DFT results

1. BiSbAs2O10 [P-1, #2], +1% biaxial strain parallel to (100): PBE hole effective mass (harmonic mean over directions) 2.624 m0, ΔE vs. the undeformed cell 0.904 meV atom⁻¹, mean biaxial stress (tension positive) 1.265 GPa
2. ordered Hf0.5Zr0.5N [P4/mmm, #123]: rev-vdW-DF2 density of states within about 0.2 eV of the Fermi energy 0.311 states/eV per atom, ⟨v_F⟩ 10.09 10⁵ m/s